Calculations on the band of the Si-N stretch of NH2 bonded to Si (4 modes per cell) on 2×1-reconstructed (100) face of silicon with each row consisting of identically oriented NH2–Si–Si–H dimers (1.2 nm² cell) with r²SCAN+rVV10 yield a harmonic freq. (intensity-weighted avg.) of 816 cm-1 and a harmonic band position after H → D exchange of 775 cm-1.
With r²SCAN-D4//ωB97X-D3(BJ), we obtain for the gas-phase protolysis MoO2BrF + HF → MoO2F2 + HBr (remark: the same calculation in ωB97M-V missed its lab check on transition metals' reaction enthalpies) a ΔrH(298 K) of -1.2 kJ/mol.
With RPBE//r²SCAN+rVV10, we obtain for a neutral Zn atom on In's site in InN (0001) surface, 2×2, In adatoms, otherwise adsorbate-free (1.30 nm² cell) (remark: r2SCAN+rVV10 missed its lab check; its electronic state is in doubt; the polar slab has an unscreened field; the reference's carrier lies at the surface, so it depends on that one's depth) a segregation energy from the fifth atomic layer to a threefold site in the top atomic layer (negative if favorable) of -0.85 eV and a seg. energy (5th → 3rd atomic plane, negative if the 3rd is preferred) of -0.28 eV.
With rev-vdW-DF2, we obtain for the reaction CHOH* → CH* + OH* on Si/Ti-terminated C54-TiSi2(131) (axes a < b < c) (remark: this method missed its lab check) an activation energy from the adsorbed reactant of 0.20 eV.
With r2SCAN, we obtain for Ga on Si's site near the interface of SiO2 on the polar faces of Al0.25Ga0.75N (1.8 Å into the amorphous SiO2 from interface 1, the metal face, (0001), of Al0.25Ga0.75N against SiO2, at a site bonded to 4 O) (remark: one site in one model; one charge is only metastable; involves a charge at which the stack's own anions bond to each other; the same calculation in HSE06 missed its lab check) a trap energy ET − EV for the +1/0 transition, with respect to the Al0.25Ga0.75N valence band of -0.03 eV.
With HSE06, we obtain for B on Si's site next to B on Si's site in 3C-SiC (space group F-43m) (3C polytype, charge -1, spin 1/2, about Cs symmetry, nucleus: C with 1 B at 1.65 Å and 3 Si at 1.90 to 1.91 Å, 3.14 Å from the atom with the most spin, mean of 2 alike) a ¹³C hyperfine A-tensor eigenvalue closest to zero of 5.89 MHz, an intermediate-magnitude principal value of the ¹³C hyperfine tensor of 6.16 MHz, a ¹³C hyperfine principal value Azz (largest in magnitude) of 15.3 MHz and a core-polarization correction to the ¹³C Fermi-contact hyperfine coupling of -2.94 MHz.
With r2SCAN, we obtain for S_i migration in ZrN (space group Fm-3m) (at rest S takes a site of N and pushes that atom out) (remark: not checked against measurements; the lowest interstitial has a host atom off its site, which may take a high barrier to reach; in the undisturbed crystal it would dissolve less, bind to vacancies much more strongly and perhaps move faster; the small cell strains the interstitial, raising its energy; the small cell strains the saddle, raising its energy; a lower path may have been missed) a classical energy barrier to three-dimensional migration (no ZPE) of 3.42 eV and a 3D migration energy barrier Em with zero-point correction of 3.40 eV.
Calculations on an O atom (neighbours Ga at 1.93 Å (which has 4 O), Ga at 1.99 Å (5 O), Zn at 2.06 Å (4 O), In at 2.29 Å (6 O); 2.32 Å from the defect) at an O vacancy with one H 6.8 Å away (charge +1; as H on metal; the missing O was bonded to 2 In, 1 Ga and 1 Zn; the metals nearest to the vacant site are Zn at 1.9 Å, In at 1.9 Å, Ga at 2.3 Å, In at 2.5 Å and In at 3.4 Å) in amorphous In-Ga-Zn oxide (In:Ga:Zn = 3:2:1) with LAK on r²SCAN geometries (remark: such values missed their lab check; a learned potential made the glass; includes a lasting rearrangement of the glass) yield a ¹⁷O quadrupolar coupling constant C_Q of 2.29 MHz and an EFG asymmetry parameter η of 0.26.
With LAK on r²SCAN geometries, we obtain for an In atom (neighbours O at 2.06, 2.08, 2.12, 2.16 and 2.24 Å; nearest metal Ga at 3.13 Å; 4.81 Å from the defect) at an O vacancy holding one H (charge 0; as H on metal; the missing O was bonded to 1 In, 1 Ga and 2 Zn; nearest metals Ga at 2.0 Å, In at 2.1 Å, Zn at 2.1 Å, Ga at 2.9 Å and Zn at 3.3 Å) in amorphous InGaZnO4 generated with a cooling rate of 3 K/ps (remark: not checked against measurements; a learned potential made the glass; the isotropic part lacks core polarization; this form is never the stable one in HSE06) a ¹¹⁵In Fermi contact hyperfine coupling of 26.5 MHz, a principal hyperfine parameter Aii of ¹¹⁵In (smallest in magnitude) of 24.7 MHz, a ¹¹⁵In HFCC (intermediate-magnitude principal component) of 25.0 MHz and a largest-magnitude principal value of the ¹¹⁵In hyperfine tensor of 29.8 MHz.
Calculations on CH3NHCH2CH2N(CH3)CH3(ads) on NiAl(100) with Al termination with rev-vdW-DF2 (remark: this method missed its lab check on binding energies) yield a Gibbs free energy change on adsorption (harmonic) at 200 °C and 10 Pa of -0.48 eV, a Gibbs free energy change on adsorption (harmonic) at 300 °C and 10 Pa of -0.17 eV and a Gibbs free energy change on adsorption (harmonic) at 400 °C and 10 Pa of 0.15 eV.
Calculations on AlNi3 (space group Pm-3m) (L12 structure, in tension along [100], other stresses relaxed) with PBEsol (remark: past the first instability in PBEsol) yield a transverse strain ε⊥ orthogonal to [010] and the load under an applied tensile strain of 27.5% of -5.6 %, a transverse strain ε⊥ orthogonal to [010] and the load under an applied tensile strain of 30% of -5.7 %, a transverse strain ε⊥ orthogonal to [010] and the load under an applied tensile strain of 32.5% of -5.9 %, a transverse strain ε⊥ orthogonal to [010] and the load under an applied tensile strain of 35% of -6.1 %, a transverse strain ε⊥ orthogonal to [010] and the load under an applied tensile strain of 37.5% of -6.3 % and a transverse strain ε⊥ orthogonal to [010] and the load under an applied tensile strain of 40% of -6.4 %.
With r2SCAN, we obtain for Nb_Ga in β-Ga2O3 (space group C2/m) (on the Ga site with 6 O neighbours at a mean 2.00 Å, net spin 0 μB at charge +2 and 1 μB at charge +1) (remark: the host also self-traps holes; from an extrapolated curve; such barriers missed their lab check, and real ones can be far lower) a hole capture barrier from Marcus theory (initial charge state +1) of 0.50 eV.
Calculations on an extra V atom in amorphous Ni55W45 (relaxed from the largest voids, mean over sites) with r2SCAN (remark: a learned potential made the glass) yield a q_Bader(V) at the energy minimum of 0.95 e, an atomic volume of V at its relaxed site from Bader analysis of 10.0 Å^3, a magnetic moment of V at its equilibrium site of 0.2 μ_B and a distance from V to its nearest neighbor at rest of 2.42 Å.
Calculations on Mg_i migration in TiB2 (space group P6/mmm) with RPBE on r²SCAN geometries (remark: not checked against measurements; may not be converged with the cell's size) yield a highest saddle-point energy along the Mg diffusion path relative to bulk Mg of 12.22 eV.
With PBE0-D3(BJ)/SMD//B3LYP-D4, we obtain for the aqueous oxidation of the Si-Si bond of SiH2(NH2)-SiH3 (a cluster model of silicon-rich nitride) by H2O2 (3 further explicit waters, etchant at 1 mol/L, multistep oxidation) (remark: this method missed its lab check; no saddle was found, so a constrained structure stands in for it) a Gibbs free energy of the first transition state (Si-O bond formation) relative to the separated reactants at 25 °C of 54.9 kJ/mol.
With rev-vdW-DF2, we obtain for the dissociation of adsorbed HfH(NH2)Cl into adsorbed Hf(NH2)Cl and H on the Hf/N-terminated HfN(100) surface a stretched Hf-H bond length in the TS geometry (bond breaking) of 3.36 Å, a ν‡ (magnitude of the imaginary frequency, fixed slab) of 322 cm-1, a q_Bader(ads) at the TS of -0.76 e and a zero-point energy correction to the forward activation energy of -0.06 eV.
Calculations on the aqueous cleavage of the Si-B bond of SiF3-BH3⁻ (a cluster model of boron-doped silicon) by HF (3 further explicit waters, etchant at 1 mol/L, associative path) with LC-ωPBE-D3(BJ)/SMD//B3LYP-D4 (remark: this method missed its lab check; the change with temperature is unreliable) yield a log₁₀(k_TST/s⁻¹) per bond (80 °C, [etchant] = 1 M) of -6.0.
With r²SCAN-D4/SMD//B3LYP-D4, we obtain for wet-etch cleavage of the B–N linkage in B(NH2)2–NHB(NH2)2 by OH⁻ in aqueous solution, a cluster model for boron nitride (3 further explicit waters, etchant at 1 mol/L, associative path) (remark: this method missed its lab check) a ΔG of the reactant complex vs. separated reactants (25 °C) of 26.4 kJ/mol, a Gibbs free energy of the first transition state (B-O bond formation) relative to the separated reactants at 25 °C of 92.4 kJ/mol, a ΔG of the first intermediate (adduct) vs. separated reactants at 25 °C of 51.7 kJ/mol, a Gibbs energy ΔG of transition state 2 (transfer of hydrogen) relative to the infinitely separated reactants at 25 °C of 63.5 kJ/mol, a second-intermediate free energy referenced to the free reactants (adduct, 25 °C) of 62.6 kJ/mol and a Gibbs free energy of TS3 (B-N bond cleavage) relative to the separated reactants at 25 °C of 66.8 kJ/mol.
Calculations on the Mg_Ga–Li_Ga pair in GaN (net spin 2 μB at charge +1 and 1 μB at charge 0) with r²SCAN + one-dimensional multiphonon theory with HSE06 coupling (remark: the same atoms are lower as another defect; the spin is unsure; other routes probably dominate; such values missed their lab check badly, and real capture can be far faster) yield a direct nonradiative multiphonon electron capture cross section at T = 300 K, initial charge state +1 of 1.2e-21 cm².
Calculations on adsorbed C* on the (111) facet of Co (space group Fm-3m) (unreconstructed, with the B step (close-packed, with a triangular microfacet), on the vicinal (332) surface with terraces 11.3 Å wide, one C per 7.3 Å of step) with r²SCAN+rVV10 on rescaled PBEsol geometries (remark: this method missed its lab check; a single point with large forces left, so relaxing it would change the energy) yield an E_terrace − E_step (total energies at the most stable site of each kind, positive if the step is preferred) of 0.61 eV, a ΔE_step per unit step length (C, terrace → step) of -81 meV/Å, a log10 enrichment factor of the preferred step site over the preferred terrace site from dilute-limit Boltzmann statistics at 25 °C of 10.2, a log10 enrichment factor of the preferred step site over the preferred terrace site from dilute-limit Boltzmann statistics at 200 °C of 6.4 and a log10 enrichment factor of the preferred step site over the preferred terrace site from dilute-limit Boltzmann statistics at 400 °C of 4.5.
Calculations on a normal Si–Si bond in the vicinity of the Si(001)-SiO2 interface (model no. 3) (1.6 Å into the Si from interface 1, total charge 0, reaction: Si-Si + H2S → Si-SH + H-Si) with RPBE (remark: one path at one site in one model; an end point may not be fully relaxed; more than one step, with one saddle converged; the products have a lower arrangement; not checked against measurements) yield a backward barrier of 0.94 eV.
With DLPNO-CCSD(T)/CBS//B3LYP-D4 plus ωB97M-V/SMD solvation with no outer waters and a literature proton hydration energy, we obtain for the aqueous dissociation step [As(C6H4O2)(OH)4]⁻ = [AsO3(C6H5O2)]²⁻ + H2O + H⁺ (ligand, in any protonation state: catecholate) (remark: the same calculation in ωB97M-V/SMD missed its lab check; the method's mean absolute error on like measurements is 4.4 log units) an acidity constant pK_a at 25 °C of 8.1.
Calculations on an O atom (bonded to 1 In, 1 Ga and 1 Zn; 4.00 Å from the defect) at an O vacancy with one H 2.6 Å away (charge -1; as H on metal; the missing O was bonded to 2 In and 2 Zn; the metals nearest to the vacant site are Zn at 1.6 Å, In at 1.9 Å, In at 2.1 Å, Zn at 2.5 Å and Zn at 3.5 Å) in amorphous In-Ga-Zn oxide (In:Ga:Zn = 2:1:1) with r2SCAN (remark: such values missed their lab check; a learned potential made the glass; metals trap two of the electrons, and in HSE06 such forms are almost never as stable as charge +1) yield a ¹⁷O quadrupolar coupling constant C_Q of 4.28 MHz and an EFG asymmetry parameter η of 0.44.
Calculations on solid Os(C10H14)(acac)2 (C10H14 has SMILES CC1=CCC2C=CCC1C2) (molecular crystal, space group P21/c, 4 formula units per primitive cell, hypothetical packing copied from the Ru analogue) with r²SCAN+rVV10//rev-vdW-DF2 (remark: the same calculation in rev-vdW-DF2 missed its lab check on differences between like compounds) yield a vibrationless sublimation energy Δ_subE at 0 K of 140.2 kJ/mol and a ΔH_subl at 298 K (est., static energy less 2RT) of 135.2 kJ/mol.